{"formula": "amorphous SiO2 surface bearing 4.1 OH groups per nm²", "case": "reaction O-[C4H12NSi]* + Ru(EtCp)(dmpd) → O-Ru(EtCp)* + [C4H12NSi]dmpd (Ru(EtCp)(dmpd) = (2,4-dimethylpentadienyl)(ethylcyclopentadienyl)ruthenium) at a full inhibitor layer of bis(dimethylamino)dimethylsilane (bound by SiMe2(NMe2)2 + H* → SiC4H12N* + C2H7N; 2.1 per nm²), 1.45 nm² cell, gas at 10 Pa", "xc": "transition-state theory on ωB97M-V//r2SCAN+rVV10", "remark": "not checked against measurements; from a constrained structure, not a true saddle; one patch of a glass that a learned potential made; the slab has a lower form; with estimated vibrations", "log10 of the rate constant from the adsorbed state in s⁻¹ at 250 °C": -24.0}
{"formula": "Ru (0001), bare", "case": "reaction [C5H14NSi]* + Hf(MeCp)2Me(OMe) → Me* + [C5H14NSi]Hf(MeCp)2(OMe)* (Hf(MeCp)2Me(OMe) = methoxo(methyl)bis(methylcyclopentadienyl)hafnium) at a full inhibitor layer of (dimethylamino)trimethylsilane (bound by SiMe3(NMe2) → SiC5H14N* + ½ H2; 1.9 per nm²), 1.57 nm² cell, gas at 10 Pa", "xc": "transition-state theory on rev-vdW-DF2//r2SCAN+rVV10", "remark": "not checked against measurements; from a constrained structure, not a true saddle; with estimated vibrations", "log10 of the rate constant from the adsorbed state in s⁻¹ at 250 °C": -12.7}
{"formula": "non-crystalline Si3N4 with 4.3 surface NH2 and 4.3 surface NH per square nanometer", "case": "reaction N-H* + HfCp(OMe)3 → N-Hf(C5H5)(OMe)2* + MeOH (HfCp(OMe)3 = (cyclopentadienyl)trimethoxohafnium) at a full inhibitor layer of acetylacetone (enol) (bound by Hacac + NH2* → C5H7O2* + NH3; 3.4 per nm²), 1.16 nm² cell, gas at 10 Pa", "xc": "transition-state theory on HSE06-D3(BJ)//r2SCAN+rVV10", "remark": "not checked against measurements; from a constrained structure, not a true saddle; its edge-sharing tetrahedra may be unusually reactive; one patch of a glass that a learned potential made; the slab has a lower form; with estimated vibrations", "log10 of the rate constant from the adsorbed state in s⁻¹ at 250 °C": -36.1}
{"formula": "amorphous HfO2 surface bearing 6.7 OH groups per nm²", "case": "reaction [C4H9O3P]H* + MoO2Cl2 → [C4H9O3P]MoOCl2(OH)* at a full inhibitor layer of butylphosphonic acid (bound by BuPO3H2 + OH* → PC4H10O3* + H2O; 3.3 per nm²), less one molecule per cell,, 1.19 nm² cell, gas at 10 Pa", "xc": "transition-state theory on HSE06-D3(BJ)//r2SCAN+rVV10", "remark": "not checked against measurements; one patch of a glass that a learned potential made; with estimated vibrations", "log10 of the rate constant from the adsorbed state in s⁻¹ at 400 °C": 1.6}
{"formula": "amorphous Al2O3 surface bearing 7.2 OH groups per nm²", "case": "reaction [C2H5O]* + Ru(EtCp)2 → EtCp* + [C2H5O]Ru(EtCp) (Ru(EtCp)2 = bis(ethylcyclopentadienyl)ruthenium) at a full inhibitor layer of ethanol (bound by EtOH + OH* → C2H5O* + H2O; 5.4 per nm²), less one molecule per cell,, 1.11 nm² cell, gas at 10 Pa", "xc": "transition-state theory on rev-vdW-DF2//r2SCAN+rVV10", "remark": "not checked against measurements; a higher saddle may lie on the way; from a constrained structure, not a true saddle; one patch of a glass that a learned potential made; the products lie above the transition state; the slab has a lower form; with estimated vibrations", "log10 of the rate constant from the adsorbed state in s⁻¹ at 250 °C": -29.0}
{"formula": "bare W(110)", "case": "reaction HfCp(NMe2)3 → C11H22HfN3* + H* (by C-H scission; HfCp(NMe2)3 = (cyclopentadienyl)tris(dimethylamido)hafnium) at a full inhibitor layer of butylphosphonic acid (bound by BuPO3H2 → PC4H10O3* + ½ H2; 5.4 per nm²), 1.48 nm² cell, gas at 10 Pa", "xc": "transition-state theory on rev-vdW-DF2//r2SCAN+rVV10", "remark": "not checked against measurements; a surface atom is drawn up, over an unknown barrier; from a constrained structure, not a true saddle; with estimated vibrations", "log10 of the rate constant from the adsorbed state in s⁻¹ at 250 °C": -89.1}